When the reaction Co(CO)3(NO) → Co(CO)3* + NO* on bare TiN(100) slab (1.16 nm² supercell) is calculated with RPBE//r2SCAN+rVV10 (remark: not checked against measurements), the energy of the adsorbed products relative to the separated reactants, with surface annealing is -0.75 eV. We ran optB88-vdW//r2SCAN+rVV10 on the reaction O-H* + HfCl4 → O-HfCl3* + HCl at a full inhibitor layer of phenylphosphonic acid (bound by PhPO3H2 + OH* → PC6H5O3* + H* + H2O; 3.3 per nm²), less one molecule per cell, on a-HfO$_2$ with a surface OH coverage of 6.7 per nm² (1.19 nm² supercell) (remark: not checked against measurements; one patch of a glass that a learned potential made) and found that its reaction energy from the separated reactants to the separated products is -0.68 eV.